DFT results

[r²SCAN+U] NiNa2Cl4 (No. 65): mass per unit volume = 2.51 g/cm3, signed distance to the hull of all other phases (positive above) = 17 meV atom⁻¹